First-principles data

| compound | space group | method | remark | highest optical phonon frequency at Γ [cm-1] |
|---|---|---|---|---|
| CaRuNiSi$_2$ | I$\bar{4}$m2, No. 119 | DFT-PBEsol | without LO-TO splitting | 410 |
| In$_4$AlP$_4$Sb | Imm2, No. 44 | PET-OMat-S (machine-learned potential) | without LO-TO splitting | 379 |